Calculations on TiTaNbRu₃ [#38] (-1.2% biaxial strain parallel to (010)) with PBEsol yield a calculated bandgap of 0.00 eV.

With HSE06@PBE, we obtain for a 2D form of As₂Se₃ a calculated bandgap of 1.15 eV.

Calculations on a 2D form of BaPbSn₂F₈ with HSE06 yield a calculated bandgap of 5.41 eV.

Calculations on a sheet of TaSe2 (-0.75% uniaxial strain along a shortest lattice vector) with r2SCAN yield a calculated bandgap of 0.00 eV.

With rVV10, we obtain for AlB₃P₄ [#38] a calculated bandgap of 0.43 eV.

With GW (G₀W₀@PBE), we obtain for cubic Na₃SbSe₄ [#217] a calculated bandgap of 2.09 eV.

Calculations on ordered Ga₀.₅Al₀.₅As₀.₅P₀.₅ [#25] with PBEsol+SOC yield a calculated bandgap of 1.05 eV.

With HSE06@PBE, we obtain for Y₃CF₅ [#189] a calculated bandgap of 2.19 eV.

With RPBE, we obtain for cubic double perovskite Ba₂CaOsO₆ (pressurized to 3 GPa) a calculated bandgap of 0.00 eV.

Measurements on InGaO3 (β-Ga2O3 type, C2/m) find a band gap of 3.3 eV (approximate). With HSE06@PBE, we obtain for InGaO₃ [#148] a calculated bandgap of 3.28 eV.

Calculations on Sc3AlN4 [R-3m] with PBEsol (remark: doubtful: the gap is so narrow that the bands may be crossed or inverted) yield a calculated bandgap of 0.03 eV.

Calculations on ordered In₀.₇₅Ga₀.₂₅Se [#65] with LDA yield a calculated bandgap of 0.00 eV.

Calculations on In₆N₃P₂As [#156] with PBEsol yield a calculated bandgap of 0.00 eV.

With HSE06@PBE, we obtain for CsKSnCl₆ [#216] (-2.4% strain along the [001] axis, no transverse cell relaxation) a calculated bandgap of 3.79 eV.

Calculations on GeSi₂O₆ [#21] with mBJ yield a calculated bandgap of 7.03 eV.

With PBEsol, we obtain for Sr₂H₂ClBr [#99] (pressurized to 8 GPa) a calculated bandgap of 3.07 eV.